Calculated properties

PrCd2, (10-10)-oriented slab, thickness of about 9 Å, with substitution of the outermost Cd by In by MGGAC -> electron work function 4.5 eV